formula	symmetry	case	functional	remark	result
rhombohedral zinc indium gallium oxide (ZnInGaO₄)	No. 160	Co replacing Ga (CoGa)	HSE06	this method missed its lab check	most positive stable charge state 1 e; lowest stable charge state -1 e
c-BP	-	W in an interstitial position (Wᵢ)	r²SCAN with HSE06 band edges	a lower state may be missing	most positive stable charge state 2 e; lowest stable charge state 0.00 e
tungstenite (WS₂)	No. 194	Ge replacing S (GeS)	DD-RSH-CAM	-	most positive stable charge state 0.00 e; lowest stable charge state -2 e
zinc-blende SiC	-	Y replacing Si (YSi)	DD-RSH-CAM	this method missed its lab check	most positive stable charge state 1 e; lowest stable charge state -1 e
cubic ordered In₀.₇₅Al₀.₂₅As	No. 215	Hf replacing Al (HfAl), an ordered alloy	DD-RSH-CAM	this method missed its lab check	most positive stable charge state 1 e; lowest stable charge state 0.00 e
monoclinic ordered Hf₀.₅Zr₀.₅O₂	No. 4	Ga replacing Hf (GaHf), an ordered alloy	r²SCAN with HSE06 band edges	a further charge may be stable; this method missed its lab check	most positive stable charge state 1 e; lowest stable charge state -1 e
polar orthorhombic HfO₂	No. 29	Ag replacing Hf (AgHf)	HSE06	the carriers may be the host's own; a charge may not be stable	most positive stable charge state 1 e
tetragonal ordered Ge₀.₂₅Si₀.₇₅	No. 115	Te replacing Ge (TeGe), an ordered alloy	DD-RSH-CAM	a further charge may be stable; this method missed its lab check	most positive stable charge state 2 e; lowest stable charge state 0.00 e
cubic BAs	-	Zn on B's site	HSE06	a further charge may be stable; not checked against measurements	most positive stable charge state 0.00 e; lowest stable charge state -1 e
zinc-blende AlAs	No. 216	Au in an interstitial position (Auᵢ)	HSE06	a lower state may be missing; this method missed its lab check	most positive stable charge state 1 e; lowest stable charge state -1 e
zinc-blende CdS	No. 216	P in an interstitial position (Pᵢ)	DD-RSH-CAM	a lower state may be missing; a further charge may be stable; this method missed its lab check	most positive stable charge state 3 e
ferroelectric LiNbO₃	-	Mo replacing Li (MoLi)	r²SCAN with HSE06 band edges	a further charge may be stable	most positive stable charge state 5 e; lowest stable charge state -1 e
zinc-blende GaSb	No. 216	Na in an interstitial position (Naᵢ)	r²SCAN+rVV10 with HSE06 band edges	a lower state may be missing	most positive stable charge state 1 e; lowest stable charge state 0.00 e
Mo adatom at the Se surface of suspended single-layer Janus 2H-MoSSe	-	-	HSE06	-	maximum stable charge state 1 e; most negative stable charge state 0.00 e
FeSi-type RuSi	P213	Sn on Si's site	HSE06	a further charge may be stable; this method missed its lab check	most positive stable charge state 0.00 e
alpha-Ga₂O₃	-	Bi replacing Ga (BiGa)	HSE06	a further charge may be stable	most positive stable charge state 2 e; lowest stable charge state 0.00 e